crystal	symmetry	functional	remark	energy relative to the composition-weighted average of NbW3 and NbMo3 in their P4/mmm forms [meV atom⁻¹]
tetragonal NbMo2W	P4/mmm	LAK	doubtful: it includes the strain energy of another functional's geometry	-21.31